Calculated properties

Calculations on MnRh2Zn (space group P4/mmm) with r2SCAN yield a ⟨q_Bader⟩(Mn) of 0.85 e, a ⟨q_Bader⟩(Rh) of -0.64 e and a ⟨q_Bader⟩(Zn) of 0.42 e.

With r2SCAN, we obtain for Sr2CuRhO6 (space group I4/m) a ⟨q_Bader⟩(Sr) of 1.64 e, a ⟨q_Bader⟩(Cu) of 1.36 e, a ⟨q_Bader⟩(Rh) of 1.86 e and a ⟨q_Bader⟩(O) of -1.08 e.

Calculations on Ca₈Sb₅Te (space group I-4) with r²SCAN+rVV10 yield a ⟨q_Bader⟩(Ca) of 1.39 e, a ⟨q_Bader⟩(Sb) of -1.92 e and a ⟨q_Bader⟩(Te) of -1.53 e.

With r²SCAN+rVV10, we obtain for Zr3NbSe8 (space group R-3m) a ⟨q_Bader⟩(Zr) of 1.99 e, a ⟨q_Bader⟩(Nb) of 1.72 e and a ⟨q_Bader⟩(Se) of -0.96 e.

With r2SCAN, we obtain for Pd₁₂TaY₃ (space group P4/mmm) a ⟨q_Bader⟩(Y) of 1.72 e, a ⟨q_Bader⟩(Ta) of 1.61 e and a ⟨q_Bader⟩(Pd) of -0.57 e.

Calculations on Ga₄Ni₂Ca₃ (space group C2/m) with r2SCAN yield a ⟨q_Bader⟩(Ca) of 1.36 e, a ⟨q_Bader⟩(Ni) of -0.72 e and a ⟨q_Bader⟩(Ga) of -0.66 e.

With r²SCAN+rVV10, we obtain for Na₃AsSe₃ (space group P2₁3) a ⟨q_Bader⟩(Na) of 0.85 e, a ⟨q_Bader⟩(As) of 0.48 e and a ⟨q_Bader⟩(Se) of -1.01 e.

With r2SCAN, we obtain for Ru₂B₃ (space group P6₃/mmc) a ⟨q_Bader⟩(Ru) of 0.07 e and a ⟨q_Bader⟩(B) of -0.05 e.

Calculations on GeSe (space group I4/m) with r²SCAN+rVV10 yield a ⟨q_Bader⟩(Ge) of 0.70 e and a ⟨q_Bader⟩(Se) of -0.70 e.

Calculations on Zn₂Ge₂As₃P (space group C2) with r2SCAN yield a ⟨q_Bader⟩(Zn) of 0.60 e, a ⟨q_Bader⟩(Ge) of 0.58 e, a ⟨q_Bader⟩(As) of -0.55 e and a ⟨q_Bader⟩(P) of -0.71 e.

Calculations on PtCoLa₄ (space group C2/c) with r2SCAN yield a ⟨q_Bader⟩(La) of 1.03 e, a ⟨q_Bader⟩(Co) of -1.80 e and a ⟨q_Bader⟩(Pt) of -2.33 e.

Calculations on RhRu₃ (space group P6₃/mmc) with r2SCAN yield a ⟨q_Bader⟩(Ru) of 0.07 e and a ⟨q_Bader⟩(Rh) of -0.22 e.

Calculations on PdCo₂Te₆ (space group P-31m) with r²SCAN+rVV10 yield a ⟨q_Bader⟩(Co) of 0.12 e, a ⟨q_Bader⟩(Pd) of -0.20 e and a ⟨q_Bader⟩(Te) of -0.01 e.

With r2SCAN, we obtain for Al₄Fe₅W (space group P4/mmm) a ⟨q_Bader⟩(W) of 0.13 e, a ⟨q_Bader⟩(Fe) of -1.22 e and a ⟨q_Bader⟩(Al) of 1.49 e.

With r2SCAN, we obtain for Au₃Mg₉Ba (space group C2/m) a ⟨q_Bader⟩(Ba) of 0.98 e, a ⟨q_Bader⟩(Mg) of 1.04 e and a ⟨q_Bader⟩(Au) of -3.34 e.

Calculations on FeF₃ (space group C2/m) with r²SCAN+U+rVV10 yield a ⟨q_Bader⟩(Fe) of 2.14 e and a ⟨q_Bader⟩(F) of -0.71 e.